compound & symmetry & system & functional & remark & result \\
\hline
amorphous In-Ga-Zn oxide (In:Ga:Zn = 3:1:2) & - & Ga atom (bonded to 6 O; to 5 O without the defect; 3.93 Å from the defect) at interstitial H (charge -1; as H on metal; nearest metals Zn at 1.7 Å, Zn at 1.7 Å, In at 3.0 Å, In at 3.2 Å and Ga at 3.3 Å) & r2SCAN meta-GGA & not checked against measurements; a learned potential made the glass; the structure isn't a minimum in HSE06; usually not the lowest form at this charge; includes a lasting rearrangement of the glass; without the cell's charged background, about 0.2 eV higher per unit of positive charge; with the core hole its sign may differ & Ga 1s binding energy shift in the initial-state approximation, relative to the Ga mean in the pristine film -0.06 eV; initial-state Ga 1s core-level shift (CLS) from the same atom's binding energy in the pristine structure 0.09 eV \\
amorphous In-Ga-Zn-O (In:Ga:Zn = 2:1:1) & - & O atom (bonded to 1 In, 2 Ga and 1 Zn; 2.55 Å from the defect) at an O vacancy holding two H (charge +2; as one H on metal and a hydroxyl; the missing O was bonded to 2 Ga and 1 Zn; nearest metals Ga at 1.8 Å, Ga at 1.9 Å, Zn at 2.1 Å, Ga at 2.5 Å and Ga at 3.7 Å) & r2SCAN meta-GGA & not checked against measurements; a learned potential made the glass; without the cell's charged background, about 0.2 eV higher per unit of positive charge; with the core hole its sign may differ & O 1s binding energy shift in the initial-state approximation, relative to the O mean in the pristine film 0.52 eV; initial-state O 1s core-level shift (CLS) from the same atom's binding energy in the pristine structure 0.16 eV \\
diamond cubic Si & Fd-3m & As on Si's site next to a vacancy of Si, charge +1, atom: Si with 3 Si at 2.34 to 2.36 Å and 1 As at 2.41 Å, 2.4 Å from the defect & r2SCAN ΔSCF & such values missed their lab check; one k-point can split like atoms by about 0.3 eV; the frozen core may make Si's shifts 10 to 20% too large & Si 2p core-level shift (CLS) referenced to the ideal bulk crystal 0.40 eV; initial-state contribution to the Si 2p core-level shift relative to the perfect crystal 0.44 eV; screening contribution to the Si 2p binding-energy shift with respect to the pristine crystal -0.04 eV \\
gas-phase reaction GaCl2(NHtBu) → GaCl2 + NHtBu & - & - & PBE0-D3(BJ) & - & Ga-L bond length in the reactant (L = leaving ligand, bound through N) 1.784 Å; Wiberg-Mayer bond order to the leaving group (total) 1.03; reciprocal of the compliance constant of the bond that breaks 399 N/m; Σq_Bader over the atoms of the leaving ligand, reactant state -0.46 e; vertical electronic dissociation energy (unrelaxed fragments) 351 kJ mol⁻¹ \\